Calculated properties

Task: estimate the PBEsol+DMFT result for trigonal F6 In1 Ni1 Tl1 [P312] (lattice fixed to that of TlNiGaF6).
Answer: long-time d-shell moment in the paramagnet (maximum over sites) 1.925 μB and max. d-shell μ_inst 1.944 μB

Task: estimate the PBEsol+DMFT result for tetragonal Ni3 Os1 Pt4 [I4/mmm].
Answer: long-time d-shell moment in the paramagnet (maximum over sites) 0.357 μB, max. d-shell μ_inst 1.070 μB and quasiparticle mass enhancement 1/Z 1.523

Task: estimate the PBEsol+DMFT result for monoclinic Na2 S4 Sc1 Ti1 [P2/m].
Answer: long-time d-shell moment in the paramagnet (maximum over sites) 0.777 μB, max. d-shell μ_inst 1.500 μB and quasiparticle mass enhancement 1/Z 2.222

Q: What does PBEsol+DMFT give for Fe2Rh5Pt [I4/mmm]?
A: The long-time d-shell moment in the paramagnet (maximum over sites) is 2.641 μB and the max. d-shell μ_inst is 2.885 μB.